First-principles data

According to HSE06 on r²SCAN geometries, slip by 1/2[1-10] on (111) in GaP (F-43m) (in the shuffle set, under 2% tensile biaxial strain in the plane) (remark: not checked against measurements) has a unstable stacking fault energy (relaxed only along the normal) of 1617 mJ/m².
According to RPBE//r²SCAN+rVV10, the etch step *Al + *OH + HF(g) + H2O(g) → *Al-F + H2O(g) + H2O(g) (HF turning OH into H2O, with H2O as the proton's relay) on AlN(0001) (top-layer Al sites: 75% Al-OH, 25% Al-H₂O) (1.00 nm² supercell) (remark: not checked against measurements; the polar slab has an unscreened field; the surface is metastable, as it has a lower form) has a co-adsorption energy of both molecules before reaction (negative if bound) of -0.43 eV and a reaction energy (from the separated reactants to the separated products, at the best site found) of -0.62 eV.